Simulation summary

* Sc(acac) adsorbed on Al/Sc-terminated Al3Sc(111), acac: acetylacetonate: rev-vdW-DF2 Bader charge on the adsorbate (net) 0.56 e, ΔΦ<sub>ads</sub> at an area of 1.16 nm² per adsorbate -1.08 eV, maximum harmonic vibrational wavenumber of the adsorbate 3108 cm⁻¹
* HCl/IrO<sub>2</sub>(110), clean surface, undissociated, 0.83 molecules/nm²: r²SCAN+rVV10 (remark: the search probably missed a loosely bound state; distant slab atoms move, so it may depend on the cell's size; the thin slab distorts; at best metastable, as a reacted form is lower in r2SCAN+rVV10; a bond of the surface opens) Bader charge on the adsorbate (net, positive for electron loss) -0.01 e, work function change upon adsorption 0.61 eV
* HCHO adsorbed on fluorinated monoclinic HfO2(-111), with 18.3 F per nm², coverage 0.76 per nm², intact: r²SCAN+rVV10 (remark: the surface is metastable, as it has a lower form; a bond of the surface opens) Bader charge on the adsorbate (net, positive for electron loss) 0.08 e, adsorption-induced vacuum level shift -0.60 eV
* TiBr<sub>4</sub> adsorbed on the clean, buckled-dimer Ge(100)-p(2×2) surface, undissociated, 0.78 molecules/nm²: r²SCAN+rVV10 Bader charge on the adsorbate (net, positive for electron loss) -0.34 e, adsorption-induced vacuum level shift 0.23 eV
* HF on AlN(0001) with 75% of top Al sites capped by NH<sub>2</sub> and 25% by NH<sub>3</sub>, undissociated, 1.00 molecules/nm²: r²SCAN+rVV10 (remark: the slab has an unscreened polarization field; at best metastable, as a reacted form is lower in r2SCAN+rVV10) Bader charge on the adsorbate (net, positive for electron loss) -0.13 e, adsorption-induced vacuum level shift 0.78 eV
* RuF(ads) on I-precovered Ru(0001) with an I areal density of 5.9 × 10^14 cm⁻², periodic surface cell of 1.02 square nanometres: rev-vdW-DF2 Bader charge on the adsorbate (net) -0.30 e, adsorption-induced work function change -0.03 eV, maximum harmonic vibrational wavenumber of the adsorbate 403 cm⁻¹
* atomic H adsorbed on Si-terminated ZrSi2(021) (axes c < a < b): rev-vdW-DF2 Bader charge on the adsorbate (net) -0.64 e, ΔΦ<sub>ads</sub> at an area of 0.92 nm² per adsorbate -0.09 eV, maximum harmonic vibrational wavenumber of the adsorbate 1730 cm⁻¹
* tricarbonyl(2,3-dimethylbutadiene)ruthenium adsorbed on diamond(100)-(2×1), with one H on each dimer atom, undissociated, 0.99 molecules/nm²: r²SCAN+rVV10 Bader charge on the adsorbate (net, positive for electron loss) -0.03 e, adsorption-induced vacuum level shift 0.06 eV
* GaMe3 adsorbed on amorphous Al2O3 with 7.2 F per nm², undissociated, 0.90 molecules/nm²: r²SCAN+rVV10 (remark: one small patch, and a learned potential made the glass; the surface is metastable, as it has a lower form; at best metastable, as a reacted form is lower in r2SCAN+rVV10; a bond of the surface opens) Bader charge on the adsorbate (net, positive for electron loss) 0.03 e, adsorption-induced vacuum level shift -0.77 eV
* benzene adsorbed on bare β-Mo2N(001), coverage 0.69 per nm², intact: r²SCAN+rVV10 (remark: the surface is metastable, as it has a lower form) Bader charge on the adsorbate (net, positive for electron loss) -0.95 e, work function change upon adsorption -0.16 eV
* CH<sub>2</sub>CHCH on Si-precovered (16.1 nm⁻²), Si-terminated CoSi<sub>2</sub>(111), periodic surface cell of 1.12 square nanometres: rev-vdW-DF2 Bader charge on the adsorbate (net) -1.24 e, adsorption-induced work function change -0.59 eV, maximum harmonic vibrational wavenumber of the adsorbate 3018 cm⁻¹
* MoO<sub>2</sub>Cl(ads) on Si-precovered Mo(110) with an Si areal density of 16.9 × 10^14 cm⁻², periodic surface cell of 1.12 square nanometres: rev-vdW-DF2 Bader charge on the adsorbate (net) -1.48 e, adsorption-induced work function change 0.18 eV, maximum harmonic vibrational wavenumber of the adsorbate 654 cm⁻¹
* SiCl2 adsorbed on Si0.5Ge0.5(100)-(2×1), with one H on each dimer atom, coverage 0.82 per nm², intact: r²SCAN+rVV10 (remark: one random arrangement of the alloy; at best metastable, as a reacted form is lower in r2SCAN+rVV10) Bader charge on the adsorbate (net, positive for electron loss) -0.05 e, adsorption-induced vacuum level shift 0.28 eV
* SiHI2 adsorbed on Si-terminated TiSi(210) (axes b < c < a): rev-vdW-DF2 (remark: a bond is so stretched that an adsorbate may be little more than its pieces; some starts fell apart, so it may be short-lived) Bader charge on the adsorbate (net) -0.76 e, ΔΦ<sub>ads</sub> at an area of 0.97 nm² per adsorbate 0.28 eV, maximum harmonic vibrational wavenumber of the adsorbate 1584 cm⁻¹
* Rh(acac)3 adsorbed on Si-terminated MnP-type RhSi(011) (axes b < a < c) precovered with 2.5 N(CH3)2 per nm², 1.58 nm² cell, acac: acetylacetonate: rev-vdW-DF2 Bader charge on the adsorbate (net) -0.07 e, adsorption-induced work function change -0.20 eV, maximum harmonic vibrational wavenumber of the adsorbate 3107 cm⁻¹
* aniline inhibitor adsorbed on uncovered Pt(111), undissociated, 0.94 molecules/nm²: r²SCAN+rVV10 Bader charge on the adsorbate (net, positive for electron loss) 0.30 e, work function change upon adsorption -1.56 eV
* Cp adsorbed on Hf/N-terminated HfN(100): rev-vdW-DF2 (remark: the program warned about an electronic state) Bader charge on the adsorbate (net) -0.68 e, ΔΦ<sub>ads</sub> at an area of 1.03 nm² per adsorbate 0.20 eV, maximum harmonic vibrational wavenumber of the adsorbate 3113 cm⁻¹
* CH3NCH2O adsorbed on Cu(111): rev-vdW-DF2 Bader charge on the adsorbate (net) -0.92 e, ΔΦ<sub>ads</sub> at an area of 0.9 nm² per adsorbate -0.49 eV, maximum harmonic vibrational wavenumber of the adsorbate 2933 cm⁻¹
* SiF<sub>2</sub>-adsorbed α-cristobalite SiO<sub>2</sub> (101) surface, 4.9 single silanol groups/nm², undissociated, 0.61 molecules/nm²: r²SCAN+rVV10 (remark: at best metastable, as a reacted form is lower in r2SCAN+rVV10) Bader charge on the adsorbate (net, positive for electron loss) -0.01 e, adsorption-induced vacuum level shift 0.20 eV
* cyclo[C(CH<sub>2</sub>CH<sub>3</sub>)(SiI<sub>2</sub>)CHCHCHCH] adsorbed on δ-phase Ni<sub>2</sub>Si(100) with Ni termination (axes b < a < c): rev-vdW-DF2 (remark: some starts fell apart, so it may be short-lived) Bader charge on the adsorbate (net) -0.11 e, ΔΦ<sub>ads</sub> at an area of 1.57 nm² per adsorbate -0.37 eV, maximum harmonic vibrational wavenumber of the adsorbate 3102 cm⁻¹
* Ti(cyclo[CCHCHCHCHCH])(C6H6) adsorbed on Si-terminated C49-TiSi2(021) (axes a < c < b): rev-vdW-DF2 Bader charge on the adsorbate (net) 0.18 e, ΔΦ<sub>ads</sub> at an area of 1.9 nm² per adsorbate -1.03 eV, maximum harmonic vibrational wavenumber of the adsorbate 3120 cm⁻¹
* CNC(CH3)(O)NC adsorbed on the Ni (111) facet: rev-vdW-DF2 Bader charge on the adsorbate (net) -1.16 e, ΔΦ<sub>ads</sub> at an area of 0.85 nm² per adsorbate 0.02 eV, maximum harmonic vibrational wavenumber of the adsorbate 3061 cm⁻¹
* octafluorocyclobutane adsorbed on TiN(111), with a full layer of O in the places of the next N, and H on one O in three, undissociated, 1.08 molecules/nm²: r²SCAN+rVV10 (remark: an idealized termination) Bader charge on the adsorbate (net, positive for electron loss) -0.02 e, work function change upon adsorption 0.02 eV
* cyclic adsorbate cyclo[C(CH<sub>3</sub>)CH<sub>2</sub>CH<sub>2</sub>CHCH] on an Ir(211) slab: rev-vdW-DF2 Bader charge on the adsorbate (net) -0.03 e, ΔΦ<sub>ads</sub> at an area of 1.09 nm² per adsorbate -0.92 eV, maximum harmonic vibrational wavenumber of the adsorbate 3061 cm⁻¹